Calculated properties

r2SCAN+rVV10 run on β-Si3N4(0001) with 6.0 OH and 6.0 NH per nm² (remark: this level lies at the slab's back; the surface is metastable, as it has a lower form; a thin slab's edges, which may be those of its other face) finished: conduction band edge position with respect to the vacuum level = -1.92 eV